DFT results

- a free-standing (111) film of 5 cation layers cut from monoclinic (P21/c) Hf0.5Zr0.5O2, Hf and Zr in alternate planes, with 4 × (O replaced by 2 F) on each face per 49 Å² cell: r2SCAN+rVV10 (remark: not checked against measurements) separation of cation layers 1 and 2 (layer 1 outermost, mean of the two faces) 2.904 Å, separation of cation layers 2 and 3 (layer 1 outermost, mean of the two faces) 2.824 Å